Computed values

the reaction Ru(Me-amd)2(CO)2* → Ru(CH3NC(CH3)NCH2)(Me-amd)(CO)2* + H* on Ru(0001) precovered with 1.9 Me-amd per nm², 1.59 nm² cell, Me-amd: N,N'-dimethylacetamidinate
functional: optB88-vdW//rev-vdW-DF2
remark: the same calculation in rev-vdW-DF2 missed its lab check on clean surfaces' barriers
activation energy from the adsorbed reactant: 0.51 eV
energy of the activated complex relative to the reactant in the gas phase: -3.09 eV